Calculated properties

Formula  System  Method  Remark  Σq_Bader (gas-derived atoms, TS) [e]  Bader charge summed over all atoms from the incoming gas in the adsorbed-product configuration [e]
a-SiO$_2$ (4.1 OH/nm²)  etch step (*O)3SiF + CF4(g) → (*O)2SiF2 + *OCF3 (CF4 breaking the Si-O back bond), fourfold-coordinated Si, initially 1.56 Å from F and 1.61/1.62/1.63 Å from its O neighbors, 1.63 Å bond dissociates, 1.45 nm² simulation cell  r2SCAN+rVV10  one patch of a glass that a learned potential made; one site of one small amorphous model; the surface is metastable, as it has a lower form; charges from the smooth valence density  0.01  -0.29